Calculated properties

When a neutral Br-on-Cl antisite in Cs3ClBr2 (P-3m1, No. 164) (24-atom simulation cell, with respect to the elemental phases) is calculated with SOGGA (remark: doubtful: it includes the strain energy of another functional's geometry), the formation energy is 0.18 eV.